{"compound": "Ge(111):Cl with one Cl on every top-layer Ge atom, plus 3.2 adsorbed Cl per nm²", "system": "reaction Cl(g) → Cl(surface), simulation cell with a 1.25 nm² cross-section parallel to the surface", "method": "rev-vdW-DF2//r²SCAN+rVV10", "remark": "r2SCAN+rVV10 missed its lab check on metals; a rebuilt layer, which a real surface needn't reach", "mean energy of reaction for building up this coverage from zero [eV]": -2.25}
{"compound": "initially unpassivated, dimerized silicon (100) in the buckled p(2×2) structure, after adsorbing 3.4 iodine atoms per nm²", "system": "reaction HI(g) → I(surface) + 1/2 H2(g), simulation cell with a 1.18 nm² cross-section parallel to the surface", "method": "r²SCAN+rVV10", "remark": "this method missed its lab check on metals", "mean energy of reaction for building up this coverage from zero [eV]": -1.99}
{"compound": "initially bare GaN(10-10), after adsorbing 6.1 F per nm²", "system": "reaction HF(g) → F(surface) + 1/2 H2(g), 0.99 nm² cell", "method": "rev-vdW-DF2//r²SCAN+rVV10", "remark": "not checked against measurements; a rebuilt layer, which a real surface needn't reach", "mean energy of reaction for building up this coverage from zero [eV]": -0.52}